We ran HSE06 on a regular Si-Si bond near the interface of SiO2 on Si(001) (model 2) (1.9 Å into the Si from interface 1, at a site bonded to 2 O + 2 Si) (remark: one site in one model; this method missed its lab check) and found that its isotropic Si-29 hyperfine coupling constant of the atom with the largest spin density, charge state +1 is -335.6 MHz.

When silicon substituted for carbon near the interface of SiO$_2$ with the (11$\bar{2}$0) face of 4H-SiC (on the 4H-SiC side, 2.0 Å from interface 2, site with 4 Si nearest neighbors) is calculated with HSE06 (remark: one site in one model; this method missed its lab check), the isotropic Si-29 hyperfine coupling constant of the atom with the largest spin density, charge state -1 is -474.4 MHz.

We ran HSE06 on a Si vacancy near the interface of Si4O5N2 on Si(001) (3.3 Å into the Si from interface 2, at a site bonded to 4 Si) (remark: one site in one model; this method missed its lab check) and found that its isotropic Si-29 hyperfine coupling constant of the atom with the largest spin density, charge state -1 is -232.7 MHz.